Simulation summary

DFT (r2SCAN) run on RbBeRhSe3 (space group Cmcm) finished: conduction-band density-of-states effective mass = 5.2 m0, N_C (300 K) = 3e+20 per cm³, gap to the next-higher conduction band = 0.69 eV, hole effective mass = 1.7 m0, hole DOS effective mass = 7.2 m0, valence-band effective DOS at 300 K = 4.9e+20 per cm³
DFT (r2SCAN) run on Y3CmS6 (space group P2_1/m) finished: conduction-band density-of-states effective mass = 0.94 m0, N_C (300 K) = 2.3e+19 per cm³, energy of the next same-spin conduction band above the lowest conduction band = 0.49 eV, hole effective mass = 0.76 m0, hole DOS effective mass = 1.0 m0, valence-band effective DOS at 300 K = 2.6e+19 per cm³
r2SCAN+rVV10 run on CsAgZnSe2 (space group Cmme) finished: conduction-band density-of-states effective mass = 0.29 m0, N_C (300 K) = 3.9e+18 per cm³, gap to the next-higher conduction band = 0.36 eV, hole effective mass = 1.0 m0, hole DOS effective mass = 1.6 m0, valence-band effective DOS at 300 K = 5e+19 per cm³
DFT (r2SCAN) run on FrCr5S8 (space group C2/m) finished: conduction-band density-of-states effective mass = 3.9 m0, N_C (300 K) = 1.9e+20 per cm³, energy of the next same-spin conduction band above the lowest conduction band = 0.08 eV, hole effective mass = 2.0 m0, hole DOS effective mass = 4.3 m0, valence-band effective DOS at 300 K = 2.2e+20 per cm³
DFT (r2SCAN) run on CoGeOSe (space group Pca2_1) finished: conduction-band density-of-states effective mass = 4.2 m0, N_C (300 K) = 2.2e+20 per cm³, energy of the next same-spin conduction band above the lowest conduction band = 0.09 eV, hole effective mass = 2.2 m0, hole DOS effective mass = 3.3 m0, valence-band effective DOS at 300 K = 1.5e+20 per cm³
DFT (r2SCAN) run on RaReH9 (space group P6_3/mmc) finished: conduction-band density-of-states effective mass = 1.5 m0, N_C (300 K) = 4.6e+19 per cm³, gap to the next-higher conduction band = 0.90 eV, hole effective mass = 1.5 m0, hole DOS effective mass = 2.3 m0, valence-band effective DOS at 300 K = 8.9e+19 per cm³
DFT (r2SCAN) run on Rb2CeCuF8 (space group P-1) finished: conduction-band density-of-states effective mass = 16 m0, N_C (300 K) = 1.7e+21 per cm³, energy of the next same-spin conduction band above the lowest conduction band = 0.04 eV, absolute energy difference between the majority- and minority-spin conduction band edges = 0.02 eV, hole effective mass = 21 m0, hole DOS effective mass = 10 m0
r2SCAN+rVV10 run on Cs2ZrBr4Cl2 (space group C2/m) finished: conduction-band density-of-states effective mass = 4.3 m0, N_C (300 K) = 2.3e+20 per cm³, gap to the next-higher conduction band = 0.09 eV, hole effective mass = 2.5 m0, hole DOS effective mass = 5.7 m0, valence-band effective DOS at 300 K = 3.4e+20 per cm³
r2SCAN+rVV10 run on K5LiBi2 (space group P6_3/mmc) finished: conduction-band density-of-states effective mass = 0.14 m0, N_C (300 K) = 1.3e+18 per cm³, gap to the next-higher conduction band = 0.82 eV, hole effective mass = 3.3 m0, hole DOS effective mass = 9.7 m0, valence-band effective DOS at 300 K = 7.6e+20 per cm³
r2SCAN+rVV10 run on Pb2GeBr6 (space group P-31m) finished: conduction-band density-of-states effective mass = 0.48 m0, N_C (300 K) = 8.3e+18 per cm³, gap to the next-higher conduction band = 1.23 eV, hole effective mass = 1.2 m0, hole DOS effective mass = 1.1 m0, valence-band effective DOS at 300 K = 3e+19 per cm³
r2SCAN+rVV10 run on C16H13N3O (space group Pc) finished: conduction-band density-of-states effective mass = 3.1 m0, N_C (300 K) = 1.4e+20 per cm³, gap to the next-higher conduction band = 0.00 eV, hole effective mass = 13 m0, hole DOS effective mass = 8.4 m0, valence-band effective DOS at 300 K = 6.1e+20 per cm³
DFT (r2SCAN) run on Sr2Cu2CoO2S2 (space group I4/mmm) finished: conduction-band density-of-states effective mass = 1.1 m0, N_C (300 K) = 3e+19 per cm³, energy of the next same-spin conduction band above the lowest conduction band = 0.40 eV, hole effective mass = 2.0 m0, hole DOS effective mass = 5.6 m0, valence-band effective DOS at 300 K = 3.3e+20 per cm³
DFT (r2SCAN) run on RaGe6N8 (space group Imm2) finished: conduction-band density-of-states effective mass = 0.99 m0, N_C (300 K) = 2.5e+19 per cm³, gap to the next-higher conduction band = 0.34 eV, hole effective mass = 1.8 m0, hole DOS effective mass = 4.4 m0, valence-band effective DOS at 300 K = 2.3e+20 per cm³
r2SCAN+rVV10 run on C24H22N4O6 (space group P-1) finished: conduction-band density-of-states effective mass = 4.7 m0, N_C (300 K) = 2.5e+20 per cm³, gap to the next-higher conduction band = 1.06 eV, hole effective mass = 22 m0, hole DOS effective mass = 11 m0, valence-band effective DOS at 300 K = 9.5e+20 per cm³
DFT (r2SCAN) run on SrHgAs2O7 (space group P-1) finished: conduction-band density-of-states effective mass = 0.41 m0, N_C (300 K) = 6.5e+18 per cm³, gap to the next-higher conduction band = 1.87 eV, hole effective mass = 2.9 m0, hole DOS effective mass = 7.0 m0, valence-band effective DOS at 300 K = 4.6e+20 per cm³
DFT (r2SCAN) run on marcasite-type RuAs2 (space group Pnnm) finished: conduction-band density-of-states effective mass = 1.5 m0, N_C (300 K) = 4.5e+19 per cm³, gap to the next-higher conduction band = 0.30 eV, hole effective mass = 0.39 m0, hole DOS effective mass = 1.1 m0, valence-band effective DOS at 300 K = 2.8e+19 per cm³
r2SCAN+rVV10 run on C16H11FO4 (space group P-1) finished: conduction-band density-of-states effective mass = 4.3 m0, N_C (300 K) = 2.3e+20 per cm³, gap to the next-higher conduction band = 0.07 eV, hole effective mass = 10 m0, hole DOS effective mass = 9.0 m0, valence-band effective DOS at 300 K = 6.8e+20 per cm³
r2SCAN+rVV10 run on WMo3S8 (space group P-6m2) finished: conduction-band density-of-states effective mass = 3.2 m0, N_C (300 K) = 1.4e+20 per cm³, gap to the next-higher conduction band = 0.00 eV, hole effective mass = 0.91 m0, hole DOS effective mass = 0.81 m0, valence-band effective DOS at 300 K = 1.8e+19 per cm³
DFT (r2SCAN) run on La2MgO4 (space group I4/mmm) finished: conduction-band density-of-states effective mass = 0.58 m0, N_C (300 K) = 1.1e+19 per cm³, gap to the next-higher conduction band = 1.37 eV, hole effective mass = 2.0 m0, hole DOS effective mass = 6.6 m0, valence-band effective DOS at 300 K = 4.2e+20 per cm³
r2SCAN+rVV10 run on CdIn4As4S (space group R3m) finished: conduction-band density-of-states effective mass = 0.027 m0, N_C (300 K) = 1.1e+17 per cm³, gap to the next-higher conduction band = 0.90 eV, hole effective mass = 0.61 m0, hole DOS effective mass = 1.3 m0, valence-band effective DOS at 300 K = 3.9e+19 per cm³
DFT (r2SCAN) run on Y3AgSiS7 (space group P63) finished: conduction-band density-of-states effective mass = 1.6 m0, N_C (300 K) = 5.1e+19 per cm³, gap to the next-higher conduction band = 0.46 eV, hole effective mass = 1.2 m0, hole DOS effective mass = 1.9 m0, valence-band effective DOS at 300 K = 6.7e+19 per cm³
r2SCAN+rVV10 run on KLiTlCl3 (space group P2_1/m) finished: conduction-band density-of-states effective mass = 3.0 m0, N_C (300 K) = 1.3e+20 per cm³, gap to the next-higher conduction band = 0.00 eV, hole effective mass = 10 m0, hole DOS effective mass = 12 m0, valence-band effective DOS at 300 K = 1e+21 per cm³
r2SCAN+rVV10 run on C11H8FNO (space group P-1) finished: conduction-band density-of-states effective mass = 12 m0, N_C (300 K) = 1e+21 per cm³, gap to the next-higher conduction band = 0.00 eV, hole effective mass = 3.9 m0, hole DOS effective mass = 5.3 m0, valence-band effective DOS at 300 K = 3.1e+20 per cm³
DFT (r2SCAN) run on La2PdInO6 (space group P21/c) finished: conduction-band density-of-states effective mass = 1.8 m0, N_C (300 K) = 5.9e+19 per cm³, energy of the next same-spin conduction band above the lowest conduction band = 0.32 eV, hole effective mass = 11 m0, hole DOS effective mass = 13 m0, valence-band effective DOS at 300 K = 1.2e+21 per cm³